DFT results

La2Zr2O7 [C2/m], Hf on La's site by r2SCAN with HSE06 band edges => no-phonon line energy for hole trapping by the defect in charge state 0 5.09 eV, structural relaxation energy after a defect of charge 0 captures a hole 1.13 eV, mean phonon energy Eph for capture of a hole by the 0 charge state 60 meV, lower limit on the Huang–Rhys factor for hole capture by a center of charge 0 19.0, classical nonradiative hole-trapping barrier (defect charge 0 before capture) 3.47 eV, photoluminescence peak energy for radiative recombination of a valence-band hole with the defect in charge state 0 3.96 eV
2H-WSe2, point defect Ni_i by r2SCAN+rVV10 with HSE06 band edges (remark: further charges may be stable) => E_ZPL (electron capture, initial charge +1) 1.34 eV, reorganisation energy λ for electron capture by a centre of charge +1 0.03 eV, emission peak energy for radiative electron capture in charge state +1 1.32 eV, PL band width W(300 K) for electron capture by the +1 state 0.09 eV
monoclinic SrCuInS3 [No. 11], point defect H_i by r2SCAN with HSE06 band edges => no-phonon line energy for hole trapping by the defect in charge state 0 1.30 eV, structural relaxation energy after a defect of charge 0 captures a hole 0.53 eV, photoluminescence peak energy for radiative recombination of a valence-band hole with the defect in charge state 0 0.76 eV, PL FWHM (300 K, hole capture, initial charge 0) 0.43 eV
hexagonal W2MoSe2S4 [No. 187], point defect v_S, 2h position, fractional coordinates 1/3, 2/3, 0.41 by r2SCAN+rVV10 with HSE06 band edges (remark: further charges may be stable) => no-phonon line energy for hole trapping by the defect in charge state -1 1.20 eV, structural relaxation energy after a defect of charge -1 captures a hole 0.06 eV, photoluminescence peak energy for radiative recombination of a valence-band hole with the defect in charge state -1 1.14 eV, PL FWHM (300 K, hole capture, initial charge -1) 0.13 eV
NaBa3TaO6 [R-3c], Na on Ba's site by r2SCAN with HSE06 band edges => E_ZPL (electron capture, initial charge 0) 3.87 eV, reorganisation energy λ for electron capture by a centre of charge 0 1.18 eV, mean phonon energy ħω for electron capture at q = 0 48 meV, HR factor S, lower limit (e⁻ capture, charge state 0) 24.6, classical electron capture barrier ΔEb (initial charge 0) 1.54 eV, emission peak energy for radiative electron capture in charge state 0 2.69 eV
tetragonal AgMg2AlTe4 [No. 121], point defect Ag_Mg by r2SCAN+rVV10 with HSE06 band edges (remark: further charges may be stable) => E_ZPL (electron capture, initial charge 0) 2.02 eV, reorganisation energy λ for electron capture by a centre of charge 0 0.10 eV, emission peak energy for radiative electron capture in charge state 0 1.92 eV, PL band width W(300 K) for electron capture by the 0 state 0.17 eV
monoclinic Sr2InTaO6 [No. 14], point defect Li_Sr by r2SCAN with HSE06 band edges => E_ZPL (electron capture, initial charge 0) 4.90 eV, reorganisation energy λ for electron capture by a centre of charge 0 1.17 eV, mean phonon energy ħω for electron capture at q = 0 47 meV, HR factor S, lower limit (e⁻ capture, charge state 0) 24.7, classical electron capture barrier ΔEb (initial charge 0) 2.97 eV, emission peak energy for radiative electron capture in charge state 0 3.73 eV
monoclinic Bi4Ti3O12, point defect Pb_Bi, crystallographic site 2a located at 0.45, 0.25, 0.74 by r2SCAN with HSE06 band edges => E_ZPL (electron capture, initial charge 0) 2.98 eV, reorganisation energy λ for electron capture by a centre of charge 0 0.86 eV, mean phonon energy ħω for electron capture at q = 0 57 meV, HR factor S, lower limit (e⁻ capture, charge state 0) 15.0, classical electron capture barrier ΔEb (initial charge 0) 1.30 eV, emission peak energy for radiative electron capture in charge state 0 2.12 eV